Calculated properties

| formula | system | functional | remark | result |
|---|---|---|---|---|
| a free-standing (111) film of 3 cation layers cut from polar orthorhombic (Pca21) Hf0.5Zr0.5O2 | polar axis c, Hf and Zr in alternate planes, with 1 × (OH⁻ added on the positive face and H⁺ added on the negative face) per 45 Å² cell | r2SCAN+rVV10 | not checked against measurements | mean bond length of OH bound to 2 cations (at the polarization's negative face) 2.20 Å; mean Bader charge of OH bound to 2 cations (at the polarization's negative face) -0.71 e |
| vacuum-separated ZrO2 (-111) slab containing 8 cation layers and constructed from the monoclinic structure (space group P21/c) | H2O coverage of 4 per 44 Å² on each side | r2SCAN+rVV10 | not checked against measurements; some molecules are loosely bound and turn easily; sensitive to the arrangement of H | mean bond length of OH bound to 2 cations (at the face with the lower vacuum level) 2.21 Å; mean Bader charge of OH bound to 2 cations (at the face with the lower vacuum level) -0.70 e; mean Bader charge of H2O bound to no cations (at the face with the lower vacuum level) -0.02 e; mean bond length of H2O bound to 1 cation (at the face with the lower vacuum level) 2.37 Å; mean Bader charge of H2O bound to 1 cation (at the face with the lower vacuum level) 0.00 e |
| isolated slab with 5 metal-atom layers built from bulk ferroelectric Pca21 HfO2 in the (111) orientation | polar axis [001], H2O-covered surfaces (2 H2O/45 Å² each) | r2SCAN+rVV10 | not checked against measurements | mean bond length of OH bound to 2 cations (at the polarization's negative face) 2.12 Å; mean Bader charge of OH bound to 2 cations (at the polarization's negative face) -0.67 e |